According to PBEsol+DMFT, Mo substituting for In in thortveitite-type indium disilicate (1 in 6) has a largest lasting moment of a d shell in the paramagnet of 2.828 μB and a largest instantaneous moment of a d shell of 2.975 μB.

At the PBEsol+DMFT level, a neutral In vacancy in Mn2Pd4InSn in R-3m (32-atom cell) shows a largest lasting moment of a d shell in the paramagnet of 4.030 μB and a largest instantaneous moment of a d shell of 4.106 μB.

At the PBEsol+DMFT level, the (110) surface of VMnCoSi in F-43m (7.9 Å film) shows a largest lasting moment of a d shell in the paramagnet of 0.642 μB, a largest instantaneous moment of a d shell of 2.061 μB and a mass enhancement of the quasiparticles of 1.504.

According to PBEsol+DMFT, HT-TiPtGe in Pnma has a largest lasting moment of a d shell in the paramagnet of 0.091 μB, a largest instantaneous moment of a d shell of 1.636 μB and a mass enhancement of the quasiparticles of 1.163.

According to PBEsol+DMFT, Nb₄N₅ in No. 87 has a largest lasting moment of a d shell in the paramagnet of 0.058 μB, a largest instantaneous moment of a d shell of 1.551 μB and a mass enhancement of the quasiparticles of 1.072.

According to PBEsol+DMFT, HfCo₄As₂ in No. 136 has a largest lasting moment of a d shell in the paramagnet of 0.392 μB and a largest instantaneous moment of a d shell of 1.464 μB.

According to PBEsol+DMFT, potassium tetrafluoromanganate(III) in No. 14 has a largest lasting moment of a d shell in the paramagnet of 3.926 μB and a largest instantaneous moment of a d shell of 3.976 μB.

According to PBEsol+DMFT, a thin (0001)-oriented layer of hafnium disilicide (about 11 Å thick, with Nb for the outermost Hf) has a largest lasting moment of a d shell in the paramagnet of 0.215 μB, a largest instantaneous moment of a d shell of 1.757 μB and a mass enhancement of the quasiparticles of 1.068.

According to PBEsol+DMFT, Nb substituting for Pt in L12-ordered Fe₃Pt (1 in 8) has a largest lasting moment of a d shell in the paramagnet of 1.809 μB and a largest instantaneous moment of a d shell of 2.414 μB.

According to PBEsol+DMFT, La substituting for Sc in ScCu₂O₄ in No. 15 (1 in 4) (remark: doubtful: the cells may differ in a second way, such as a distortion that only some of them made, so their differences needn't come from the stated change) has a largest lasting moment of a d shell in the paramagnet of 0.641 μB and a largest instantaneous moment of a d shell of 0.900 μB.

At the PBEsol+DMFT level, a neutral In vacancy in Ti₃Cu₄In in No. 123 (32-atom cell) shows a largest lasting moment of a d shell in the paramagnet of 0.712 μB and a largest instantaneous moment of a d shell of 1.758 μB.

At the PBEsol+DMFT level, Zn substituting for Cu in CoCuAl in No. 216 (1 in 8) shows a largest lasting moment of a d shell in the paramagnet of 0.446 μB and a largest instantaneous moment of a d shell of 1.476 μB.

According to PBEsol+DMFT, CaMnGe₂O₇ in No. 5 has a largest lasting moment of a d shell in the paramagnet of 2.968 μB and a largest instantaneous moment of a d shell of 3.160 μB.

At the PBEsol+DMFT level, FeCu₄Se₂S₂ in No. 42 (remark: doubtful: differences from other cells or methods may come from unequal k-meshes, smearings or other settings) shows a largest lasting moment of a d shell in the paramagnet of 2.832 μB and a largest instantaneous moment of a d shell of 3.004 μB.

According to PBEsol+DMFT, MgRuCo2C in P4/mmm has a largest lasting moment of a d shell in the paramagnet of 0.555 μB and a largest instantaneous moment of a d shell of 1.489 μB.

At the PBEsol+DMFT level, a neutral Li interstitial in NbWV2S8 in P3m1 (36-atom cell) shows a largest lasting moment of a d shell in the paramagnet of 0.522 μB and a largest instantaneous moment of a d shell of 1.845 μB.

At the PBEsol+DMFT level, a (100)-oriented surface of Ta₂WTiC₄ in No. 119 (4.4 Å film) shows a largest lasting moment of a d shell in the paramagnet of 0.070 μB, a largest instantaneous moment of a d shell of 1.518 μB and a mass enhancement of the quasiparticles of 1.038.

According to PBEsol+DMFT, MgSc₂MoO₆ in No. 146 has a largest lasting moment of a d shell in the paramagnet of 1.740 μB and a largest instantaneous moment of a d shell of 2.112 μB.

At the PBEsol+DMFT level, VIn₃O₆ in No. 146 shows a largest lasting moment of a d shell in the paramagnet of 1.957 μB and a largest instantaneous moment of a d shell of 2.142 μB.

According to PBEsol+DMFT, In substituting for Zn in Ni₆Zn₂N in No. 123 (1 in 8) has a largest lasting moment of a d shell in the paramagnet of 0.229 μB and a largest instantaneous moment of a d shell of 1.026 μB.

According to PBEsol+DMFT, a thin (001)-oriented layer of MgRuO₄ (about 10 Å thick (on the ordered crystal's own axes)) has a largest lasting moment of a d shell in the paramagnet of 1.010 μB and a largest instantaneous moment of a d shell of 1.889 μB.

According to PBEsol+DMFT, orthorhombic ruthenium diboride has a largest lasting moment of a d shell in the paramagnet of 0.046 μB and a largest instantaneous moment of a d shell of 1.505 μB.

According to PBEsol+DMFT, a thin (001)-oriented layer of NiHfAs₂ (about 13 Å thick (on the ordered crystal's own axes)) has a largest lasting moment of a d shell in the paramagnet of 0.098 μB, a largest instantaneous moment of a d shell of 1.010 μB and a mass enhancement of the quasiparticles of 1.114.

According to PBEsol+DMFT, MnCoO₄ in No. 12 has a largest lasting moment of a d shell in the paramagnet of 2.907 μB and a largest instantaneous moment of a d shell of 3.129 μB.